| compound | system | functional | remark | q(E_F = E_VBM), GaN [e] | stable defect charge state at E_F = E_C of GaN [e] |
|---|---|---|---|---|---|
| N dangling bond (backed by three Ga) with added OH near the interface of Si3N4 on the polar faces of GaN | depth 1.0 Å in the GaN, N-polar (000-1) face against Si3N4, interface 2 | HSE06 | one site in one model; shallow levels aren't counted; a lower structure may be missing; a nearby site is lower; a lower state of another sort isn't counted; its depth differs with its charge | 1 | 0.00 |